Computed values

When NaCl-type GaN (at 10 gigapascals) is calculated with PET-OMat-S (machine-learned potential), the K0 is 246 GPa. In the lab, GaN (NaCl type, Fm-3m) shows a bulk modulus of 208 GPa (high-pressure phase, equation-of-state fit, high-pressure X-ray diffraction).
We ran PBE+D3(BJ) on 1T-TaS2 and found that its K0 is 53 GPa.
We ran AM05 on delafossite CuInO2 and found that its K0 is 127 GPa.
When W3Fe (space group No. 166) is calculated with PET-OMat-S (machine-learned potential), the K0 is 280 GPa.